Computed values

Ta1 Te3 in P21/m by r²SCAN+rVV10 → Drude plasma energy ħΩ_p 1.66 eV, r.m.s. Fermi speed 3.96 ×10⁵ m/s, ρλ 72.5 ×10⁻¹⁶ Ω m², lowest Drude plasma frequency 0.61 eV, largest principal plasma frequency 2.66 eV, ρ × λ (best axis) 28.4 ×10⁻¹⁶ Ω m²
La2Pt2GeAs in P-6m2 by r²SCAN → Drude plasma energy ħΩ_p 3.21 eV, r.m.s. Fermi speed 4.28 ×10⁵ m/s, ρλ 22.5 ×10⁻¹⁶ Ω m², lowest Drude plasma frequency 2.00 eV, largest principal plasma frequency 3.67 eV, ρ × λ (best axis) 19.3 ×10⁻¹⁶ Ω m²